V₂MnTeO₇ in P1̄; r2SCAN+U; distance between the nearest vanadium and oxygen atoms: 1.65 Å; distance between the nearest tellurium and oxygen atoms: 1.87 Å; distance between the nearest manganese and oxygen atoms: 2.08 Å
Ni₂Si₀.₁₂₅Ge₀.₈₇₅O₄ in Fd3̄m, random mixed crystal; r2SCAN+U; heat of formation: -1.65 eV per atom